{"compound": "amorphous HfO₂ with 6.7 F atoms/nm²", "system": "Cl atom (bonded to 2 Hf of the surface) of reacted Si2Cl6 (split into Cl5FSi2 (with F from the slab, on Hf) and Cl (on Hf)), coverage 0.84 × 10¹⁴ cm⁻²", "method": "HSE06 ΔSCF on r²SCAN+rVV10 geometries", "remark": "not checked against measurements; one small patch, and a learned potential made the glass; the surface is metastable, as it has a lower form; other products may be lower", "core-level Cl 2p3/2 binding-energy shift (relative to Cl bonded to Si in gaseous Si2Cl6) [eV]": -1.86}
{"compound": "Ir(111), with a quarter layer of O in fcc hollows (2×2)", "system": "Cl atom (in C2H6ClSi; bonded to Si, and to Ir of the surface) of reacted SiMe2Cl2 (split into C2H6ClSi (on Ir and O) and Cl (on Ir)), coverage 0.98 per nm²", "method": "r²SCAN ΔSCF on r²SCAN+rVV10 geometries", "remark": "not checked against measurements; other products may be lower", "core-level Cl 2p3/2 binding-energy shift (relative to Cl bonded to Si in gaseous SiMe2Cl2, after adding the adsorbate-free surface's work function) [eV]": -1.11, "initial-state part of the Cl 2p3/2 shift (relative to Cl bonded to Si in gaseous SiMe2Cl2, after adding the adsorbate-free surface's work function) [eV]": 1.61, "final-state (screening) part of the Cl 2p3/2 shift (relative to Cl bonded to Si in gaseous SiMe2Cl2, after adding the adsorbate-free surface's work function) [eV]": -2.72}
{"compound": "clean Mo(110)", "system": "Cl atom (bonded to 3 Mo of the surface; one of 2 alike) of reacted AlMeCl2 (split into CH3Al (on Mo) and 2 × Cl (on Mo)), coverage 0.89 × 10¹⁴ cm⁻²", "method": "PBEsol ΔSCF on r²SCAN+rVV10 geometries", "remark": "not checked against measurements; other products may be lower", "core-level Cl 2p3/2 binding-energy shift (relative to Cl bonded to Al in gaseous AlMeCl2, after adding the adsorbate-free surface's work function) [eV]": -1.63}
{"compound": "AlN(0001) with 3/4 ML of F (1 ML = one per top-layer Al atom)", "system": "Cl atom (bonded to Zr, and to Al of the surface; one of 2 alike) of intact adsorbed ZrCl4, coverage 1.00 × 10¹⁴ cm⁻²", "method": "PBEsol ΔSCF on r²SCAN+rVV10 geometries", "remark": "not checked against measurements; the slab has an unscreened polarization field; a bond of the surface opens", "core-level Cl 2p3/2 binding-energy shift (relative to Cl bonded to Zr in gaseous ZrCl4) [eV]": -0.45}
{"compound": "am-InGaZnO₄ with a surface OH concentration of 6.9 per nm²", "system": "Cl atom (bonded to Ta; Cl-Ta 2.35 Å) of intact adsorbed TaCl5, coverage 0.86 × 10¹⁴ cm⁻²", "method": "HSE06 ΔSCF on r²SCAN+rVV10 geometries", "remark": "not checked against measurements; one small patch, and a learned potential made the glass; the surface is metastable, as it has a lower form; at best metastable, as a reacted form is lower; a bond of the surface opens", "core-level Cl 2p3/2 binding-energy shift (relative to Cl bonded to Ta in gaseous TaCl5, a mean over 5 such atoms) [eV]": -2.95}
{"compound": "distorted cubic TaN(100) without adsorbates", "system": "Cl atom (bonded to Si, and to Ta of the surface; one of 3 alike) of intact adsorbed SiCl4, coverage 0.65 × 10¹⁴ cm⁻²", "method": "RPBE ΔSCF on r²SCAN+rVV10 geometries", "remark": "not checked against measurements; the thin slab distorts; the surface is metastable, as it has a lower form; partly dissociated, with a bond stretched by over 18%; the slab is probably too thin, so it may be 0.4 eV off; at best metastable, as a reacted form is lower", "core-level Cl 2p3/2 binding-energy shift (relative to Cl bonded to Si in gaseous SiCl4, after adding the adsorbate-free surface's work function) [eV]": -4.13}
{"compound": "α-cristobalite SiO₂(101) surface with 4.9 single silanol groups per nm²", "system": "Cl atom (in C2H5Cl3Ta; bonded to Ta; accepting an H bond from O; one of 3 alike) of the adsorbed product of the step O-TaCl4* + BEt3 → O-TaEtCl3* + BEt2Cl (earlier: TaCl5 binds at O-H and loses Cl as HCl), coverage 0.61 × 10¹⁴ cm⁻²", "method": "HSE06 ΔSCF on r²SCAN+rVV10 geometries", "remark": "not checked against measurements; the product may have lower forms", "core-level Cl 2p3/2 binding-energy shift (relative to Cl bonded to Ta in gaseous TaCl5, a mean over 5 such atoms) [eV]": -1.04}
{"compound": "bare Si0.5Ge0.5(100), with buckled dimers (p(2×2))", "system": "Cl atom (in Cl5Si2; bonded to Si; Cl-Si 2.07 Å; one of 4 alike) of reacted Si2Cl6 (split into Cl5Si2 (on Ge) and Cl (on Si)), coverage 0.82 per nm²", "method": "PBEsol ΔSCF on r²SCAN+rVV10 geometries", "remark": "not checked against measurements; one random arrangement of the alloy; other products may be lower", "core-level Cl 2p3/2 binding-energy shift (relative to Cl bonded to Si in gaseous Si2Cl6) [eV]": -1.82}
{"compound": "GaN(10-10), with one NH2 on each top Ga and one H on each top N", "system": "Cl atom (no bond to the surface; accepting 5 H bonds from N) of reacted HCl (split into Cl (with no bond to the surface) and H (on N)), coverage 1.01 per nm²", "method": "PBEsol ΔSCF on r²SCAN+rVV10 geometries", "remark": "not checked against measurements; other products may be lower", "core-level Cl 2p3/2 binding-energy shift (relative to Cl bonded to H in gaseous HCl) [eV]": -5.91}
{"compound": "TiO₂(110) (rutile, clean surface)", "system": "Cl atom (bonded to Ti of the surface) of reacted SiMe3Cl (split into C3H9Si (on O) and Cl (on Ti)), coverage 0.87 × 10¹⁴ cm⁻²", "method": "r²SCAN ΔSCF on r²SCAN+rVV10 geometries", "remark": "not checked against measurements; other products may be lower", "core-level Cl 2p3/2 binding-energy shift (relative to Cl bonded to Si in gaseous SiMe3Cl) [eV]": -1.42, "initial-state part of the Cl 2p3/2 shift (relative to Cl bonded to Si in gaseous SiMe3Cl) [eV]": 0.64, "final-state (screening) part of the Cl 2p3/2 shift (relative to Cl bonded to Si in gaseous SiMe3Cl) [eV]": -2.06}
{"compound": "gaseous tantalum pentachloride (TaCl5)", "system": "Cl atom (bonded to Ta; Cl-Ta 2.32 Å; one of 2 alike), isolated molecule", "method": "all-electron r²SCAN ΔSCF on r²SCAN+rVV10 geometries", "remark": "its lab check passed, but lacked some of these elements", "core-level Cl 2p3/2 binding-energy shift (relative to Cl bonded to H in gaseous HCl) [eV]": -1.80}
{"compound": "amorphous Si2N2O with 1.7 NH2, 3.4 OH and 3.4 NH per nm²", "system": "Cl atom (bonded to B; one of 3 alike) of intact adsorbed BCl3, coverage 0.85 per nm²", "method": "r²SCAN ΔSCF on r²SCAN+rVV10 geometries", "remark": "not checked against measurements; one small patch, and a learned potential made the glass; the surface is metastable, as it has a lower form; a bond of the surface opens", "core-level Cl 2p3/2 binding-energy shift (relative to Cl bonded to B in gaseous BCl3) [eV]": -3.57, "initial-state part of the Cl 2p3/2 shift (relative to Cl bonded to B in gaseous BCl3) [eV]": -2.23, "final-state (screening) part of the Cl 2p3/2 shift (relative to Cl bonded to B in gaseous BCl3) [eV]": -1.34}